According to optB88-vdW on rev-vdW-DF2 geometries, an ordered monolayer of the thiol C12H26S (R-SH → RS* + H*, R = dodecyl, H* on a surface anion) on unmodified HfO2(001) in the monoclinic phase (remark: this kind of calculation missed its lab check; at one density or more, includes a rearrangement of the surface) has a molecular surface concentration (2.53 or 3.79, whichever has the lower energy per molecule) of 3.79 molecules/nm².
According to r²SCAN+rVV10 on rev-vdW-DF2 geometries, an ordered monolayer of the thiol C4H10S (R-SH → RS* + ½ H2, R = butyl) on unmodified gold (111) (remark: this kind of calculation missed its lab check; without the metal adatoms that real thiolates bind; without the herringbone reconstruction) has a most favourable monolayer density in terms of energy per molecule (of 3.92, 4.58 and 5.49) of 3.92 molecules/nm².
At the rev-vdW-DF2 level, an ordered monolayer of the phosphonic acid C11H25O3P (R-PO(OH)2 → RPO3H* + ½ H2, R = undecyl) on unmodified cobalt (0001) (remark: this kind of calculation missed its lab check) shows a most favourable monolayer density in terms of energy per molecule (of 3.17, 3.81 and 4.76) of 4.76 molecules/nm².
According to rev-vdW-DF2, an ordered monolayer of the thiol C10H5F17S (R-SH → RS* + ½ H2, R = 1H,1H,2H,2H-perfluorodecyl) on unmodified ruthenium (0001) (remark: this kind of calculation missed its lab check) has a most favourable monolayer density in terms of energy per molecule (of 2.27, 2.65 and 3.17) of 2.65 molecules/nm².
According to rev-vdW-DF2, an ordered monolayer of the thiol C12H26S (R-SH → RS* + ½ H2, R = dodecyl) on bare Cu(100) (remark: this kind of calculation missed its lab check; without the metal adatoms that real thiolates bind) has a most favourable monolayer density in terms of energy per molecule (of 3.94, 4.51 and 5.26) of 3.94 molecules/nm².
According to rev-vdW-DF2, an ordered monolayer of the sulfonic acid C4H10O3S (R-SO3H → RSO3* + ½ H2, R = butyl) on unmodified tungsten (110) (remark: this kind of calculation missed its lab check) has a most favourable monolayer density in terms of energy per molecule (of 3.54, 4.04 and 4.72) of 4.72 molecules/nm².
According to rev-vdW-DF2, an ordered monolayer of the sulfonic acid C4H10O3S (R-SO3H → RSO3* + H*, R = butyl, H* on a surface anion) on pristine (111) face of Cu2O (remark: this kind of calculation missed its lab check; a non-stoichiometric surface may be more stable; at one density or more, not every molecule is bonded to the surface; at one density or more, protons moved, so the layer isn't quite the equation's product; at one density or more, includes a rearrangement of the surface) has a molecular surface concentration (3.23 or 4.84, whichever has the lower energy per molecule) of 3.23 molecules/nm².
According to r²SCAN+rVV10 on rev-vdW-DF2 geometries, an ordered monolayer of the phosphonic acid C4H11O3P (R-PO(OH)2 → RPO3H* + ½ H2, R = butyl) on unmodified molybdenum (110) (remark: this kind of calculation missed its lab check) has a most favourable monolayer density in terms of energy per molecule (of 3.58, 4.09 and 4.77) of 4.77 molecules/nm².
According to BEEF-vdW on rev-vdW-DF2 geometries, an ordered monolayer of the amine C10H6F17N (R-NH2 → RNH2*, R = 1H,1H,2H,2H-perfluorodecyl) on bare anatase TiO2(101) (remark: this kind of calculation missed its lab check) has a most favourable monolayer density in terms of energy per molecule (of 2.07, 2.58 and 3.45) of 3.45 molecules/nm².
According to optB88-vdW on rev-vdW-DF2 geometries, an ordered monolayer of the carboxylic acid C12H22O2 (R-COOH → RCOO* + H*, R = undec-10-enyl, H* on a surface anion) on clean α-Al2O3(0001) surface (remark: this kind of calculation missed its lab check) has a most favourable monolayer density in terms of energy per molecule (of 2.56, 3.41 and 5.11) of 3.41 molecules/nm².
At the rev-vdW-DF2 level, an ordered monolayer of the phosphonic acid C12H27O3P (R-PO(OH)2 → RPO3H* + ½ H2, R = dodecyl) on unmodified rhodium (111) (remark: this kind of calculation missed its lab check) shows a most favourable monolayer density in terms of energy per molecule (of 3.22, 4.02 and 4.6) of 4.02 molecules/nm².
At the rev-vdW-DF2 level, an ordered monolayer of the thiol C18H38S (R-SH → RS* + H*, R = octadecyl, H* on a surface anion) on bare monoclinic WO3(001) (remark: this kind of calculation missed its lab check; at one density or more, protons moved, so the layer isn't quite the equation's product) shows a molecular surface concentration (1.84 or 3.69, whichever has the lower energy per molecule) of 3.69 molecules/nm².
At the r²SCAN+rVV10 on rev-vdW-DF2 geometries level, an ordered monolayer of the silanetriol C12H28O3Si (O-H* + R-Si(OH)3 → O-Si(OH)2R* + H2O, R = dodecyl) on 4H-SiC(0001), with one OH on each top Si atom (remark: this kind of calculation missed its lab check; on the hexagonally stacked one of this polytype's two terraces; the silanes aren't cross-linked) shows a most favourable monolayer density in terms of energy per molecule (of 3.49, 4.07 and 4.88) of 4.07 molecules/nm².
At the BEEF-vdW on rev-vdW-DF2 geometries level, an ordered monolayer of the aminosilane C15H35NSi (O-H* + R-SiMe2(NMe2) → O-SiMe2R* + HNMe2, R = undecyl) on hydroxylated α-quartz SiO2(0001) (9.7 geminal silanols/nm²) (remark: this kind of calculation missed its lab check) shows a most favourable monolayer density in terms of energy per molecule (of 1.95, 2.44 and 3.25) of 1.95 molecules/nm².